Simulation summary

r2SCAN+rVV10 run on Si(111), with one F on each top Si atom, after adsorbing 3.5 F per nm², 1.15 nm² cell (remark: a rebuilt layer, which a real surface needn't reach) finished: pre-modification mean Bader charge of surface Si that becomes bonded to 1 added F = 0.88 e, post-modification mean Bader charge of surface Si bound to 1 added F = 1.56 e, d_bb(Si–Si), mean over intact back bonds, before modification, surface Si bonded to 1 added F = 2.345 Å, mean bond distance from surface Si carrying 1 added F to its back-bonded Si neighbours, intact bonds, after modification = 2.380 Å
r2SCAN+rVV10 run on otherwise bare Y2O3(111) slab in the bixbyite structure carrying 4.6 adsorbed HBr per nm², surface unit cell of 1.94 nm² (remark: a rebuilt layer, which a real surface needn't reach) finished: pre-modification mean Bader charge of surface Y that becomes bonded to 1 added Br = 2.19 e, post-modification mean Bader charge of surface Y bound to 1 added Br = 2.23 e, mean Y–O back-bond length before modification, for back bonds that stay intact, surface Y bonded to 1 of the added Br = 2.268 Å, mean d(Y–O) of intact back bonds, post-modification, surface Y with 1 added Br = 2.311 Å
r2SCAN+rVV10 run on iridium (111) surface, bare before adsorption, with 5.2 × 10¹⁴ O atoms/cm² adsorbed, surface unit cell of 0.76 nm² finished: pre-modification mean Bader charge of surface Ir that becomes bonded to 1 added O = -0.07 e, post-modification mean Bader charge of surface Ir bound to 1 added O = 0.24 e, d_bb(Ir–Ir), mean over intact back bonds, before modification, surface Ir bonded to 1 added O = 2.699 Å, mean bond distance from surface Ir carrying 1 added O to its back-bonded Ir neighbours, intact bonds, after modification = 2.712 Å
r2SCAN+rVV10 run on initially bare Si0.5Ge0.5(100)-p(2×2) with buckled dimers after adsorption of 3.3 Cl per nm², surface unit cell of 1.23 nm² (remark: one random arrangement of the alloy) finished: pre-modification mean Bader charge of surface Si that becomes bonded to 1 added Cl = 0.03 e, post-modification mean Bader charge of surface Si bound to 1 added Cl = 0.82 e, bond distance before modification, averaged over the intact back bonds to the Ge and Si neighbors of surface Si that goes on to bind 1 added Cl = 2.382 Å, mean bond distance ⟨r⟩ after surface treatment for the surviving backbonds to Ge and Si of a surface Si atom with 1 newly attached Cl = 2.423 Å
r2SCAN+rVV10 run on W(110) + 0.5 ML O (2×1, 3-fold hollow) + 21.2 F(ads) per nm², surface unit cell of 1.13 nm² (remark: a rebuilt layer, which a real surface needn't reach) finished: pre-modification mean Bader charge, lifted surface W bonded to 5 added F = 0.51 e, mean net Bader charge after modification, lifted surface W atoms bonded to 5 added F atoms = 3.45 e, average length on the unmodified surface of the back bonds to O that stay intact, for surface W later lifted and bonded to 5 added F = 2.042 Å, mean d(W–O) of intact back bonds after modification (lifted surface W bearing 5 added F) = 1.892 Å
r2SCAN+rVV10 run on germanium (100)-(2×1) whose dimers each hold one OH and one hydrogen, all OH on the same side of the row, after 0.8 OH per nm² are replaced by fluorine, surface unit cell of 1.28 nm² finished: pre-modification mean Bader charge of surface Ge that becomes bonded to 1 added F = 0.65 e, post-modification mean Bader charge of surface Ge bound to 1 added F = 0.66 e, d_bb(Ge–Ge), mean over intact back bonds, before modification, surface Ge bonded to 1 added F = 2.469 Å, mean bond distance from surface Ge carrying 1 added F to its back-bonded Ge neighbours, intact bonds, after modification = 2.468 Å
r2SCAN+rVV10 run on tetragonal SrTiO3(001) with TiO2 termination, initially bare, after uptake of 7.4 HCl/nm², surface unit cell of 1.21 nm² (remark: a rebuilt layer, which a real surface needn't reach) finished: pre-modification mean Bader charge of surface Ti that becomes bonded to 1 added Cl = 2.29 e, post-modification mean Bader charge of surface Ti bound to 1 added Cl = 2.30 e, mean Ti–O back-bond length before modification, for back bonds that stay intact, surface Ti bonded to 1 of the added Cl = 1.929 Å, mean d(Ti–O) of intact back bonds, post-modification, surface Ti with 1 added Cl = 1.968 Å